Simulation summary

At the r2SCAN level, tetragonal ScBa2HO3 (P4/nmm) shows an in-plane electron effective mass m*_ab of 0.63 m0 and a m_e* along c of 3.4 m0.
At the r2SCAN+rVV10 level, monoclinic CuNBr (P21/c) shows a m_e* along c of 0.63 m0, an effective mass of electrons along the crystallographic b axis of 0.85 m0 and an electron effective mass along the a axis of 12 m0.
According to r2SCAN, monoclinic Fr2GeB4O9 (C2) has an electron effective mass in a direction tilted 20 degrees from the perpendicular to the ab plane of 0.45 m0, an effective mass of electrons at an angle of 20° to the crystallographic a axis of 0.50 m0 and an effective mass of electrons along the crystallographic b axis of 0.51 m0.
At the r2SCAN level, Ce6CdSi2S14 (P3) shows an in-plane electron effective mass m*_ab of 39 m0 and a m_e* along c of 18 m0.
At the r2SCAN+rVV10 level, Ba3SrCl8 (I4/mmm) shows an in-plane electron effective mass m*_ab of 0.81 m0 and a m_e* along c of 0.96 m0.
According to r2SCAN+rVV10, NpH2F4 (P2/m) has an effective mass of electrons along the crystallographic b axis of 3.9 m0 and an electron effective mass along the a axis of 17 m0.
According to r2SCAN, monoclinic RuCa2SbO6 (P21/c) has an electron m* at 2° relative to the c axis of 13 m0 and an effective mass of electrons along the crystallographic b axis of 31 m0.
At the r2SCAN level, triclinic MgCu3Ba2F14 (P-1) shows an electron effective mass along the a axis of 8.0 m0.
At the r2SCAN+rVV10 level, triclinic C18H30Cl2O2P2PtS2 (P-1) shows an electron effective mass m_e* at 2° to [101] of 1.4 m0 and an electron effective mass m_e* at 21° to [1−1−1] of 7.6 m0.
According to r2SCAN+rVV10, triclinic C18H22Br4Hg2S2 (P-1) has an effective mass of electrons at an angle of 2° to the crystallographic a axis of 2.6 m0, an electron effective mass in a direction tilted 15 degrees from the perpendicular to the ab plane of 17 m0 and a conduction-band effective mass 5° off the ac-plane normal of 26 m0.
At the r2SCAN level, rhombohedral In2MgGeO6 (R3) shows an in-plane electron effective mass m*_ab of 0.26 m0 and a m_e* along c of 0.28 m0.
At the r2SCAN level, monoclinic BiGeF7 (P21) shows an effective mass of electrons along the crystallographic b axis of 0.70 m0, an electron effective mass m* along a direction tilted 22° from the reciprocal axis a* of 0.72 m0 and an electron effective mass m_e* at 10° to [10−1] of 2.0 m0.
According to r2SCAN, moganite (SiO2) (C2/c) has an electron effective mass m* along a direction tilted 8° from the reciprocal axis a* of 0.50 m0, an electron m* at 8° relative to the c axis of 0.51 m0 and an effective mass of electrons along the crystallographic b axis of 0.51 m0. In the lab, SiO2 (amorphous) shows an electron mass of 0.5 m_e (film, tunnelling effective mass, thermally grown thin oxide, Fowler-Nordheim tunnelling).
At the r2SCAN+rVV10 level, Ag2HgGeSe2S2 (C2) shows an electron effective mass in a direction tilted 8 degrees from the perpendicular to the ab plane of 0.12 m0, an effective mass of electrons along the crystallographic b axis of 0.14 m0 and an effective mass of electrons at an angle of 8° to the crystallographic a axis of 0.18 m0.
According to r2SCAN+U+rVV10, CoBr2 (P-3m1) has an in-plane electron effective mass m*_ab of 8.8 m0.
According to r2SCAN, Lu2Mo4O15 (P21/c) has an electron effective mass in a direction tilted 9 degrees from the perpendicular to the ab plane of 3.1 m0, an effective mass of electrons along the crystallographic b axis of 4.3 m0 and an effective mass of electrons at an angle of 9° to the crystallographic a axis of 8.6 m0.